Calculations on monoclinic La<sub>3</sub>Zn<sub>4</sub>Sn<sub>2</sub> (space group No. 12) with DFT (r2SCAN) yield a D(E<sub>F</sub>) with spin-orbit interaction of 0.45 per eV per atom.